{"compound": "bare Rh(111)", "system": "tetrakis(dimethylamido)hafnium adsorbed on a full inhibitor layer of (dimethylamino)trimethylsilane (bound by SiMe3(NMe2) → SiC5H14N* + ½ H2; 2.0 per nm²), less one molecule per cell,, 0.99 nm² cell", "method": "rev-vdW-DF2//r²SCAN+rVV10", "remark": "not checked against measurements; its electronic state is in doubt; r2SCAN+rVV10's magnetism here may be an artefact", "adsorption energy of the intact molecule, negative when bound [eV]": -1.01}
{"compound": "bare TiN(100) surface", "system": "bis(ethylcyclopentadienyl)ruthenium adsorbed on a full inhibitor layer of (dimethylamino)dimethyl(octyl)silane (bound by SiMe2(nOct)(NMe2) → SiC12H28N* + ½ H2; 1.1 per nm²), 1.78 nm² cell", "method": "rev-vdW-DF2//r²SCAN+rVV10", "remark": "not checked against measurements; its electronic state is in doubt", "adsorption energy of the intact molecule, negative when bound [eV]": -0.54}
{"compound": "amorphous HfO₂ with 6.7 OH per 100 Å² of surface", "system": "tetrakis(dimethylamido)hafnium adsorbed on a full inhibitor layer of dichlorodimethylsilane (bound by SiMe2Cl2 + H* → SiC2H6Cl* + HCl; 3.3 per nm²), less one molecule per cell,, 1.19 nm² cell", "method": "rev-vdW-DF2//r²SCAN+rVV10", "remark": "not checked against measurements; one patch of a glass that a learned potential made", "adsorption energy of the intact molecule, negative when bound [eV]": -0.61}
{"compound": "bare Cu(111)", "system": "(cyclopentadienyl)tris(dimethylamido)hafnium adsorbed on a full inhibitor layer of octylphosphonic acid (bound by OctPO3H2 → PC8H18O3* + ½ H2; 5.4 per nm²), 1.48 nm² cell", "method": "optB88-vdW//r²SCAN+rVV10", "remark": "not checked against measurements", "adsorption energy of the intact molecule, negative when bound [eV]": -0.78}
{"compound": "bare Ru(0001)", "system": "HfCl4 adsorbed on a full inhibitor layer of octylphosphonic acid (bound by OctPO3H2 → PC8H18O3* + ½ H2; 5.7 per nm²), 1.57 nm² cell", "method": "rev-vdW-DF2//r²SCAN+rVV10", "remark": "not checked against measurements; includes a rearrangement of the surface", "adsorption energy of the intact molecule, negative when bound [eV]": -0.32}
{"compound": "pristine W(110)", "system": "HfCl4 adsorbed on a full inhibitor layer of (tert-butyl)(dimethylamino)dimethylsilane (bound by SiMe2(tBu)(NMe2) → SiC8H20N* + ½ H2; 2.0 per nm²), less one molecule per cell,, 1.48 nm² cell", "method": "optB88-vdW//r²SCAN+rVV10", "remark": "not checked against measurements", "adsorption energy of the intact molecule, negative when bound [eV]": -3.09}
{"compound": "pristine Mo(110)", "system": "MoCl5 adsorbed on a full inhibitor layer of 1,3-diisopropylimidazol-2-ylidene (bound by IiPr → C9H15N2* + ½ H2; 2.0 per nm²), 1.54 nm² cell", "method": "rev-vdW-DF2//r²SCAN+rVV10", "remark": "not checked against measurements; the adsorbed precursor is ionized, so this holds only at about one per cell; the reference layer relaxed to a lower form", "adsorption energy of the intact molecule, negative when bound [eV]": -2.16}
{"compound": "amorphous SiO₂ with 4.1 OH per 100 Å² of surface", "system": "HfCl4 adsorbed on a full inhibitor layer of phenylphosphonic acid (bound by PhPO3H2 + OH* → PC6H6O3* + H2O; 3.4 per nm²), 1.45 nm² cell", "method": "HSE06-D3(BJ)//r²SCAN+rVV10", "remark": "not checked against measurements; includes a rearrangement of the surface; one patch of a glass that a learned potential made; the slab has a lower form", "adsorption energy of the intact molecule, negative when bound [eV]": -1.57}
{"compound": "2×1 reconstruction of Si(100) with one OH and one H coadsorbed on each dimer and OH at the same end of every dimer in a row", "system": "HfCl4 adsorbed on a full inhibitor layer of (dimethylamino)trimethylsilane (bound by SiMe3(NMe2) + H* → SiC3H9* + C2H7N; 3.4 per nm²), 1.18 nm² cell", "method": "r²SCAN+rVV10", "remark": "not checked against measurements", "adsorption energy of the intact molecule, negative when bound [eV]": -0.30}
{"compound": "a-MoO₃ surface (4.1 OH nm⁻²) representing the native oxide of molybdenum", "system": "bis(ethylcyclopentadienyl)ruthenium adsorbed on a full inhibitor layer of butylphosphonic acid (bound by BuPO3H2 + OH* → PC4H10O3* + H2O; 3.4 per nm²), less one molecule per cell,, 1.46 nm² cell", "method": "optB88-vdW//r²SCAN+rVV10", "remark": "not checked against measurements; may be too low, as electrons probably enter the slab's coarsely sampled conduction band; one patch of a glass that a learned potential made; the reference layer relaxed to a lower form", "adsorption energy of the intact molecule, negative when bound [eV]": -1.38}
{"compound": "wz-CoO(0001) with 5.7 bridging OH nm⁻², as a model of the native oxide on cobalt", "system": "H2O adsorbed on a full inhibitor layer of butanethiol (bound by BuSH + OH* → C4H9S* + H2O; 5.7 per nm²), 1.40 nm² cell", "method": "rev-vdW-DF2//r²SCAN+rVV10", "remark": "r2SCAN+rVV10 missed its lab check on layers' densities and losses; includes a rearrangement of the surface; this method nearly closes the oxide's gap", "adsorption energy of the intact molecule, negative when bound [eV]": 0.15}
{"compound": "a-Ta₂O₅ (4.7 OH nm⁻²) holding the O-Ru(C₅H₅)* left by the reaction of bis(cyclopentadienyl)ruthenium with O-H*, which releases cyclopentadiene", "system": "H2 adsorbed, 1.27 nm² cell", "method": "HSE06-D3(BJ)//r²SCAN+rVV10", "remark": "not checked against measurements; a bond of the adsorbed molecule is much longer than in the gas; one patch of a glass that a learned potential made; the reference surface relaxed to a lower form; the slab has a lower form", "adsorption energy of the intact molecule, negative when bound [eV]": -0.51}